Computed values

| compound | case | functional | remark | log10 of the equilibrium fractional coverage by the intact molecule at 250 °C, ignoring reactions |
|---|---|---|---|---|
| amorphous SiO2 surface bearing 4.1 OH groups per nm² | Mo(CO)6 adsorbed on a full inhibitor layer of trimethoxy(phenyl)silane (bound by SiPh(OMe)3 + H* → SiC8H11O2* + CH4O; 2.1 per nm²), less one molecule per cell,, 1.45 nm² surface unit cell, gas-phase pressure of 10 Pa | transition-state theory on rev-vdW-DF2//r2SCAN+rVV10 | not checked against measurements; one patch of a glass that a learned potential made; the reference layer relaxed to a lower form; the slab has a lower form; with estimated vibrations | -7.0 |